- methylated amorphous SiO2 as a model for SiOCH, with 2.8 Si–CH3 nm⁻² and 1.4 OH nm⁻², reaction O-H* + TaCl5 → O-TaCl4* + HCl at a full inhibitor layer of (dimethylamino)trimethylsilane (bound by SiMe3(NMe2) + H* → SiC3H9* + C2H7N; 0.7 per nm²), 1.45 nm² periodic slab, gas held at 10 Pa: transition-state theory on rev-vdW-DF2//r2SCAN+rVV10 (remark: not checked against measurements; one patch of a glass that a learned potential made; the slab may have a lower form; with estimated vibrations) decadic logarithm of the rate coefficient in s⁻¹ for reaction out of the adsorbed state at 400 °C -1.5